With PBE0-D3(BJ), we obtain for the gas-phase reaction Si2Cl6 + NH3 → SiCl3(NH2) + SiHCl3 (remark: not checked against measurements; the barrier from the reactants' complex may be much higher) a ΔH‡ (298 K), one step, relative to separated reactants of 120.5 kJ mol⁻¹ and a ΔS^‡ of the elementary step at 298 K and 1 bar, vs. separated reactants of -132 J/(mol K).

With CCSD(T)//PBE0-D3(BJ), we obtain for the gas-phase reaction Ta(SiH3)F4 → Ta(SiH3)F3 + F a DH_298 (bond dissociation enthalpy) of 585.0 kJ mol⁻¹.

With r2SCAN+rVV10, we obtain for a (001)-oriented ferroelectric BaTiO<sub>3</sub> film (P4mm) sandwiched between short-circuited TiC(001) electrodes (16 cation planes thick, ending in TiO2 below and BaO above, rock-salt TiC strained to fit the film, abrupt single-domain model, polarized away from the top interface) (remark: not checked against measurements; the electrode is strained by up to 8.2%; carriers spilled into the film in r2SCAN+rVV10, so barriers and fields reflect a pinned band edge, not the interface) an out-of-plane polarisation P<sub>⊥</sub> (film-centre structure, zero field) of 33.8 μC/cm2.

With r2SCAN-D4//ωB97X-D3(BJ), we obtain for the gas-phase dissociative electron attachment e⁻ + BuPO3H2 → CH3CH2CH2CH2PO2OH + H⁻ (parent molecule: butylphosphonic acid) (remark: not checked against measurements) a reaction threshold energy from thermochemistry at 0 K of 3.74 eV.

With r2SCAN, we obtain for a Zn atom (with a share of the trapped electrons; neighbours O at 1.90, 2.00 and 2.01 Å; nearest metal In at 2.60 Å; 2.64 Å from the defect) at interstitial H (charge -1; as a hydroxyl; nearest metals Zn at 2.4 Å, Ga at 2.4 Å, Zn at 2.6 Å, Ga at 2.9 Å and Zn at 3.2 Å) in amorphous In-Ga-Zn oxide (In:Ga:Zn = 1:3:6) (remark: a learned potential made the glass; it may ionize in a larger cell; metals trap two of the electrons, and in HSE06 such forms are almost never as stable as charge +1) an additional s electron count in the atom's sphere compared with its defect-free value of 0.07.

Calculations on the recoil ejection of F from the surface of Si(100)(2×1) with Cl–Si–Si–Cl dimers after replacement of Cl by F to a coverage of 6.8 × 10¹⁴ atoms/cm² (F recoil perpendicular to and away from the surface, outermost site, 1 F–Si surface bond, cell area 1.18 nm², 0 K) with RPBE on r2SCAN geometries (remark: the same calculation in r2SCAN missed its lab check on differences between elements' cohesive energies) yield a frozen-geometry removal energy E<sub>rem</sub> of neutral F of 5.50 eV.

With HSE06-D3(BJ)//r2SCAN+rVV10 with a ωB97M-V cluster correction, we obtain for the etch step (*O)SiF3 + H2S(g) → *OH + SiF3(SH)(g) (H2S breaking the last Si-O back bond; once the site has reacted with 2 HF) on amorphous SiO<sub>2</sub> surface with a coverage of 4.1 OH/nm² (initial d(Si-F) = 1.56, 1.57, 1.57 Å and d(Si-O) = 1.60 Å at the reacting Si, 1.60 Å bond broken, cell area 1.45 nm²) (remark: not checked against measurements; one patch of a glass that a learned potential made; one site of one small amorphous model; the surface is metastable, as it has a lower form) an adsorption energy ΔE<sub>ads</sub> of the unreacted species (more negative = more strongly bound) of -0.43 eV, a ΔE (separated reactants → separated products) of 0.95 eV and a reaction energy from separated reactants to adsorbed products of 0.41 eV.

Calculations on the reaction SiHI2* → SiHI* + I* on Si-terminated NiSi2(111) with rev-vdW-DF2 (remark: not checked against measurements) yield a ΔE<sub>r</sub> (each adsorbed species calculated separately) of -0.09 eV.

With r2SCAN+rVV10, we obtain for a (110) SrTiO<sub>3</sub>/CaHfO<sub>3</sub> perovskite SL (1 and 1 cation planes in turn, stress-free, space group Ccc2, pseudocubic axes a ≤ b) (remark: this method missed its lab check; the cell is polar, so this may be a frozen ferroelectric's response; omits the quantum motion that keeps real SrTiO3 non-polar) a soft-mode frequency along the a axis of 100 1/cm, a b-axis soft-mode frequency of 100 1/cm, a frequency of the c-polarised soft phonon of 174 1/cm, a soft-mode fraction of the ionic dielectric constant along a of 0.12, a soft-mode dielectric strength normalised to the sum over all polar phonons (E ∥ b) of 0.12 and a fraction of the c-axis ionic permittivity due to the soft mode of 0.10.

Calculations on the band of the bend of GeH bonded to three Ge (the lower in wavenumber of 2 such; one mode per cell) at the reacting site after the step O-H* + Hf(NMe2)4 → O-Hf(NMe2)3* + HNMe2 on Ge(100)-(2×1), with one OH and one H on each dimer, and every OH on the same side of the row (1.3 nm² cell) with PBEsol (remark: not checked against measurements; the product may have lower forms; rough, from few k-points) yield an integrated IR absorption intensity per cell, summed over both in-plane polarisations of 280 km/mol.

With DLPNO-CCSD(T)/CBS//B3LYP-D4 plus ωB97M-V/SMD solvation with no outer waters and a literature proton hydration energy, we obtain for the acid–base equilibrium [Pt(H<sub>2</sub>O)<sub>4</sub>]²⁺ ⇌ H⁺ + [Pt(OH)(H<sub>2</sub>O)<sub>3</sub>]⁺ in aqueous medium (remark: the same calculation in ωB97M-V/SMD missed its lab check; the method's mean absolute error on like measurements is 4.4 log units) an acid dissociation constant (pKa) at 25 °C of -1.9.

With HSE06 on r2SCAN geometries, we obtain for an O atom (bonded to 2 In and 1 Ga; 3.25 Å from the defect) at interstitial H (charge -1; as a hydroxyl; nearest metals Ga at 2.4 Å, In at 2.6 Å, In at 2.7 Å, In at 3.2 Å and In at 3.2 Å) in amorphous indium gallium zinc oxide with an atomic ratio of In:Ga:Zn = 2:2:1 (remark: such values missed their lab check; a learned potential made the glass; metals trap two of the electrons, and in HSE06 such forms are almost never as stable as charge +1; includes a lasting rearrangement of the glass) a ¹⁷O C_Q of 3.83 MHz.

With r2SCAN+rVV10, we obtain for wurtzite AlN with In on 8.33% of the cation sites, with the dopants filling whole columns along c (stress-free, Al44In4N48 cell, single domain) a clamped-ion e33 of -0.47 C/m², an internal-strain contribution to the piezoelectric constant e33 of 1.91 C/m² and a clamped-ion elastic stiffness C33 of 464 GPa.

With rev-vdW-DF2, we obtain for cyclo[C(CCH)CCHCHCH] adsorbed on Rh(211) (remark: this method missed its lab check) a formation energy relative to CH<sub>4</sub>(g) and H<sub>2</sub>(g) of 6.43 eV.

With HSE06 on r2SCAN geometries, we obtain for an O atom (bonded to 1 In, 1 Ga and 1 Zn; to 1 In, 1 Ga and 2 Zn without the defect; 3.28 Å from the defect) at an O vacancy (charge +2; the missing O was bonded to 1 In, 1 Ga and 2 Zn; nearest metals Ga at 2.0 Å, Zn at 2.1 Å, Zn at 2.2 Å, In at 2.4 Å and Ga at 3.5 Å) in amorphous InGaZnO<sub>4</sub> (a-InGaZnO<sub>4</sub>) (remark: such values missed their lab check; a learned potential made the glass) a ¹⁷O C_Q of 4.41 MHz.

Calculations on a single gas-phase pair of neutral Rh and La atoms (spin-polarized (unrestricted), lowest state found) with scalar-relativistic r2SCAN yield a difference between the numbers of majority- and minority-spin electrons at 0.8 Å of 2, a difference between the numbers of majority- and minority-spin electrons at 0.9 Å of 0.00, a difference between the numbers of majority- and minority-spin electrons at 1 Å of 0.00, a difference between the numbers of majority- and minority-spin electrons at 1.1 Å of 0.00, a difference between the numbers of majority- and minority-spin electrons at 1.2 Å of 0.00 and a difference between the numbers of majority- and minority-spin electrons at 1.3 Å of 0.00.

With r2SCAN + Boltzmann transport with a constant mean free path, we obtain for tetragonal Cu1 Zr2 (I4/mmm, tetragonal) (r²SCAN geometry) (remark: this method missed its lab check; the lattice has imaginary phonons at 295 K in one or more functionals; the mean Hall coefficient's sign depends on the scattering that is assumed) an ordinary R<sub>H</sub> at 295 K (H ∥ a, low-field limit, negative if electron-like) of -3.33 ×10⁻¹⁰ m³/C, an ordinary part of the weak-field Hall coefficient at 295 K for H//c (R<sub>H</sub> < 0 if electron-like) of -2.76 ×10⁻¹⁰ m³/C and a directional mean of the ordinary Hall coefficient for ω<sub>cτ</sub> ≪ 1 at 295 K (R<sub>H</sub> < 0 for electrons) of -3.14 ×10⁻¹⁰ m³/C.

With HSE06-D3(BJ)//r2SCAN+rVV10, we obtain for the reaction Sb (second layer) + Si (top layer) → Sb (top layer) + Si (second layer) (direct exchange between the top two layers; the two bonded atoms swap places directly, with no adatom or vacancy to help) on adsorbate-free Si(001)-(2×1) (A = 2.36 nm² per surface cell) (remark: not checked against measurements; a bare dimer is flat rather than buckled in some state; its electronic state is in doubt) an activation energy of 1.01 eV and an activation energy of the reverse reaction of 2.16 eV.

With HSE06, we obtain for B on Ge's site next to a vacancy of Si in zinc-blende SiGe (F-43m) (an ordered alloy, charge -1, spin 1, about C3v symmetry, nucleus: Ge with 4 Si at 2.40 to 2.42 Å, 4.09 Å from the atom with the most spin, mean of 6 alike) (remark: the ground state is unsure; the isotropic part lacks core polarization) a ⁷³Ge hyperfine principal value A<sub>1</sub> (ordered by increasing magnitude) of -4.12 MHz, a ⁷³Ge principal hyperfine coupling constant of intermediate magnitude of -4.25 MHz and a ⁷³Ge A-tensor eigenvalue of largest magnitude of -7.02 MHz.

Calculations on the rearrangement of adsorbed Ta(NH<sub>2</sub>)I to adsorbed Ta(HI)(NH) on the N-terminated (10-11) surface of ε-TaN with rev-vdW-DF2 (remark: this method puts whole depositions too far uphill) yield a ΔE<sub>r</sub> (each adsorbed species calculated separately) of 1.79 eV.

With rev-vdW-DF2, we obtain for cyclo[C(CHC)CCCHCH]* → CCHCHC(C)CHC* on Ru(0001) (remark: not checked against measurements) a ΔE<sub>r</sub> (each adsorbed species calculated separately) of -0.88 eV.

With r2SCAN+rVV10, we obtain for the reaction Si-OH + H2 → Si-H + H2O of one molecule with one Si-OH bond in amorphous SiO2 with one OH group to six Si (modelled as Si36O75H6) (at one 1.62 Å bond picked for a low transition state, with the attacked Si bonded to 4 O, and the leaving O to 1 H and 1 Si at an angle of 118° to the bond) (remark: this method missed its lab check on reaction energies; the glass is a bond-switching model) a Gibbs energy of reaction Δ<sub>r</sub>G (25 °C, by-product as a free gas, all partial pressures 1 bar) of 1.22 eV, a Gibbs energy of reaction Δ<sub>r</sub>G (400 °C, by-product as a free gas, all partial pressures 1 bar) of 1.12 eV and a Gibbs energy of reaction Δ<sub>r</sub>G (900 °C, by-product as a free gas, all partial pressures 1 bar) of 1.02 eV.

Calculations on the reaction Ga(hfac)3* → Ga vacancy + Ga(hfac)3(g) at a top Ga atom (originally bonded to 3 F and 2 O) on fluorine-passivated β-Ga<sub>2</sub>O<sub>3</sub>(010) with 11.6 fluorine atoms per nm² (surface area of 1.37 nm² per cell) with rev-vdW-DF2//r2SCAN+rVV10 (remark: not checked against measurements; a state may be metastable; crowded by its periodic images; the surface is metastable, as it has a lower form) yield a desorption energy (E<sub>des</sub>) of the etch product of 1.88 eV.

Calculations on [In(CN)(H<sub>2</sub>O)<sub>6</sub>]2+ in water (pentagonal bipyramidal, singlet, ligand bound by 1 C; ligand, in any protonation state: cyanide) with B3LYP-D4/C-PCM with no outer waters yield an internuclear distance between the most positively charged H and the O bonded to it of 0.974 angstrom, a ZPE of 409.6 kJ mol⁻¹ and a CN of In of 7.

With r2SCAN+rVV10, we obtain for a single Mo atom adsorbed on a pseudomorphic Nb single layer on Mo(110) (remark: the added element's arrangement is assumed) a shortest adatom–Nb bond length at the saddle point of the hop with the lowest activation energy of 2.43 angstrom, an adatom height at the transition state of the easiest hop, relative to the clean surface's outermost atom of 1.91 angstrom, a q<sub>Bader</sub> at the saddle point of the easiest hop of -0.41 e and an adatom spin moment magnitude (Hirshfeld) at the lowest-barrier hopping saddle point of 1.04 μB.

With HSE06 on r2SCAN geometries, we obtain for an In atom (bonded to 5 O; 2.85 Å from the defect) at interstitial H (charge -1; as H on metal; nearest metals Ga at 1.6 Å, Zn at 2.5 Å, Ga at 2.7 Å, In at 2.9 Å and In at 3.3 Å) in amorphous indium gallium zinc oxide with an atomic ratio of In:Ga:Zn = 1:4:1 (remark: such values missed their lab check, which had only other elements; a learned potential made the glass; usually not the lowest form at this charge) a quadrupole coupling constant C_Q of ¹¹⁵In of -164 MHz.

Calculations on the reaction Al(N(CH3)2)(acac)* → Al(N(CH3)2)* + acac* on Al/Ni-terminated NiAl(110) (acac: acetylacetonate) with optB88-vdW//rev-vdW-DF2 (remark: the same calculation in rev-vdW-DF2 missed its lab check) yield an activation energy from the adsorbed reactant of 1.86 eV.

With DD-PBE0 on HSE06 geometries, we obtain for a vacancy of Ga in zinc-blende GaAs (F-43m) (charge -2, spin 1/2, about C3v symmetry, nucleus: Ga with 4 As at 2.45 to 2.48 Å, 2.45 Å from the atom with the most spin, mean of 3 alike) (remark: sensitive to the k-mesh; the isotropic part lacks core polarization) an isotropic hyperfine parameter a(⁶⁹Ga) of -25.5 MHz and a b(⁶⁹Ga) (axial hf term, A∥ = a + 2b) of 4.11 MHz.

Calculations on an Er-on-In substitution in zinc-blende indium phosphide (neutral charge state) with HSE06 (partly with r2SCAN force constants) + T-matrix and Boltzmann transport (remark: the same calculation in r2SCAN missed its lab check) yield a lattice heat conductivity for 1 × 10¹⁷ defects per cubic centimetre at 300 K of 71.2 W m⁻¹ K⁻¹, a κ<sub>L</sub> at 300 K with 1 × 10¹⁸ defects/cm³ of 67.3 W m⁻¹ K⁻¹, a phonon thermal conductivity at 300 K and a defect density of 1 × 10¹⁹ cm⁻³ of 50.3 W m⁻¹ K⁻¹, a κ<sub>L</sub> at 300 K with 1 × 10²⁰ defects/cm³ of 28.2 W m⁻¹ K⁻¹ and a 300 K lattice thermal conductivity at a defect density of 1E21 cm-3 of 12.4 W m⁻¹ K⁻¹.

With r2SCAN, we obtain for nitrogen trapped by the silicon vacancy in orthorhombic rhodium silicide (Pnma, orthorhombic) (nitrogen with 2 Si and 3 Rh in its coordination shell) a net Bader charge of nitrogen of -1.62 e and a N Bader volume of 12.1 Å³.

With r2SCAN + T-matrix and Boltzmann transport, we obtain for a Te-on-C substitution in 4H-silicon carbide (1×10²⁰ cm⁻³ neutral defects on carbon k sites in 4H) (remark: this method missed its lab check) an avg. phonon-defect scattering rate (ΔIFC only, f = 2 THz) of 0.11 ns⁻¹, an avg. phonon-defect scattering rate (ΔIFC only, f = 3 THz) of 0.64 ns⁻¹, an avg. phonon-defect scattering rate (ΔIFC only, f = 4 THz) of 2.5 ns⁻¹, an avg. phonon-defect scattering rate (ΔIFC only, f = 6 THz) of 53 ns⁻¹, an avg. phonon-defect scattering rate (ΔIFC only, f = 8 THz) of 160 ns⁻¹ and an avg. phonon-defect scattering rate (ΔIFC only, f = 12 THz) of 120 ns⁻¹.

With r2SCAN-D4/SMD//B3LYP-D4, we obtain for the aqueous cleavage of the Si-O bond of Si(OH)2-O in the ring Si(OH)2O(Si(OH)2O)3 (a cluster model of SiO2) by HF (plus 3 explicit H2O, etchant conc. 1 M, proceeding associatively) (remark: this method missed its lab check; the change with temperature is unreliable) a log10 of the pseudo-first-order Eyring rate constant per bond in s⁻¹ at 80 °C and 1 mol/L etchant of 4.5.